Simulation summary

Crystal & Symmetry & Functional & Result \\
\hline
HoPtGa & Pnma & r2SCAN & nearest neighbours (Pt–Ga) 2.58 Å; nearest neighbours (Ho–Pt) 2.89 Å \\
LaAuZnGa2 & I-4m2, no. 119 & r2SCAN & nearest neighbours (Ga–Ga) 2.49 Å; nearest neighbours (Au–Ga) 2.59 Å; nearest neighbours (Zn–Ga) 2.59 Å; nearest neighbours (La–Ga) 3.33 Å \\
La6Co2Sn & C2/m & r2SCAN & nearest neighbours (La–Co) 2.24 Å; nearest neighbours (La–La) 2.98 Å; nearest neighbours (La–Sn) 3.30 Å \\
Mg5AgIn4 & P4/mmm, no. 123 & r2SCAN & nearest neighbours (Mg–Ag) 2.86 Å; nearest neighbours (Mg–In) 3.15 Å \\
CsCeMnO3 & Cmcm, no. 63 & r²SCAN+U & nearest neighbours (Mn–O) 1.98 Å; nearest neighbours (Ce–O) 2.40 Å; nearest neighbours (Cs–O) 3.22 Å \\
Na2Y2O(BO3)2 & P21/c & r2SCAN & nearest neighbours (B–O) 1.35 Å; nearest neighbours (Y–O) 2.24 Å; nearest neighbours (Na–O) 2.31 Å \\
SrEu2SbBr3 & P4/mmm & r²SCAN+rVV10 & nearest neighbours (Eu–Br) 3.15 Å; nearest neighbours (Eu–Sb) 3.15 Å; nearest neighbours (Sr–Br) 3.15 Å \\
HfNb3Co8 & P3m1, no. 156 & r2SCAN & nearest neighbours (Co–Co) 2.37 Å; nearest neighbours (Nb–Co) 2.74 Å; nearest neighbours (Hf–Co) 2.81 Å \\
Ti3NbFe2 & P4/mmm, no. 123 & r2SCAN & nearest neighbours (Ti–Fe) 2.54 Å; nearest neighbours (Ti–Nb) 2.90 Å \\
C12H26Br2CaN6O8 & P-1, no. 2 & r²SCAN+rVV10 & nearest neighbours (Ca–O) 2.29 Å; nearest neighbours (H–Br) 2.33 Å \\
CaFeCmO4 & Cmc2_1, no. 36 & r²SCAN+U & nearest neighbours (Fe–O) 1.95 Å; nearest neighbours (Ca–O) 2.24 Å; nearest neighbours (Cm–O) 2.24 Å \\
C7H6OS & P-1, no. 2 & r²SCAN+rVV10 & nearest neighbours (C–H) 1.08 Å; nearest neighbours (C–O) 1.22 Å; nearest neighbours (C–C) 1.38 Å; nearest neighbours (C–S) 1.71 Å \\
ZrNb3Zn8 & P3m1, no. 156 & r2SCAN & nearest neighbours (Zn–Zn) 2.45 Å; nearest neighbours (Nb–Zn) 2.90 Å; nearest neighbours (Nb–Nb) 2.92 Å; nearest neighbours (Zr–Zn) 2.96 Å \\
SrPdSn3 & I4mm, no. 107 & r2SCAN & nearest neighbours (Pd–Sn) 2.61 Å; nearest neighbours (Sr–Sn) 3.55 Å \\
Fe2NiPt5 & Pbam, no. 55 & r2SCAN & nearest neighbours (Fe–Pt) 2.62 Å; nearest neighbours (Ni–Pt) 2.64 Å \\
Cs6AuCl5 & C2/m & r²SCAN+rVV10 & nearest neighbours (Cs–Cl) 3.42 Å; nearest neighbours (Cs–Au) 3.54 Å \\
CsYMnI6 & P312 & r²SCAN+U+rVV10 & nearest neighbours (Mn–I) 2.92 Å; nearest neighbours (Y–I) 3.02 Å; nearest neighbours (Cs–I) 3.78 Å \\
Y6Ni2Rh & Immm, no. 71 & r2SCAN & nearest neighbours (Ni–Ni) 2.21 Å; nearest neighbours (Y–Ni) 2.68 Å; nearest neighbours (Y–Rh) 2.87 Å \\
Hf2Ti3N4 & P-3m1, no. 164 & r2SCAN & nearest neighbours (Ti–N) 2.14 Å; nearest neighbours (Hf–N) 2.22 Å \\
Zr3AgN & Cmcm & r2SCAN & nearest neighbours (Zr–N) 2.25 Å; nearest neighbours (Zr–Ag) 2.90 Å \\
Sr2IrPd3Sb4 & P-4m2, no. 115 & r2SCAN & nearest neighbours (Pd–Sb) 2.64 Å; nearest neighbours (Ir–Sb) 2.67 Å; nearest neighbours (Sr–Ir) 3.50 Å \\
Ag3Au4 & Immm, no. 71 & r2SCAN & nearest neighbours (Ag–Ag) 2.89 Å; nearest neighbours (Au–Au) 2.89 Å \\
Cu2Ni3Se8 & C2/m, no. 12 & r2SCAN & nearest neighbours (Ni–Se) 2.38 Å; nearest neighbours (Cu–Se) 2.43 Å \\
Y4CoIn & C2/c, no. 15 & r2SCAN & nearest neighbours (Y–Co) 2.77 Å; nearest neighbours (Y–In) 3.20 Å \\
SrBi7Ti6O24 & P1, no. 1 & r2SCAN & nearest neighbours (Ti–O) 1.75 Å; nearest neighbours (Bi–O) 2.19 Å; nearest neighbours (Sr–O) 2.52 Å \\
La2WCrC3 & Cm, no. 8 & r2SCAN & nearest neighbours (Cr–C) 1.95 Å; nearest neighbours (W–C) 2.06 Å; nearest neighbours (La–C) 2.51 Å \\
Ti4Cr2C3As3 & C2/c, no. 15 & r2SCAN & nearest neighbours (Cr–C) 2.09 Å; nearest neighbours (Ti–C) 2.15 Å; nearest neighbours (Cr–As) 2.57 Å \\
C10H12Cl2CuN4O2 & P-1 & r²SCAN+rVV10 & nearest neighbours (C–H) 1.08 Å; nearest neighbours (C–N) 1.32 Å; nearest neighbours (C–O) 1.33 Å; nearest neighbours (Cu–N) 2.00 Å; nearest neighbours (Cu–Cl) 2.28 Å \\
K2PbZn2S4 & C2/m, no. 12 & r²SCAN+rVV10 & nearest neighbours (Zn–S) 2.27 Å; nearest neighbours (Pb–S) 2.92 Å; nearest neighbours (K–S) 3.24 Å \\
MgFe3Ru3P4 & P-6m2, no. 187 & r2SCAN & nearest neighbours (Fe–P) 2.27 Å; nearest neighbours (Ru–P) 2.38 Å; nearest neighbours (Mg–P) 2.77 Å \\
RbSrNpBr6 & P-31c, no. 163 & r²SCAN+U & nearest neighbours (Np–Br) 2.92 Å; nearest neighbours (Sr–Br) 3.05 Å; nearest neighbours (Rb–Br) 3.46 Å \\
C22H34O4 & P-1 & r²SCAN+rVV10 & nearest neighbours (H–O) 0.98 Å; nearest neighbours (C–H) 1.08 Å; nearest neighbours (C–C) 1.33 Å; nearest neighbours (C–O) 1.43 Å \\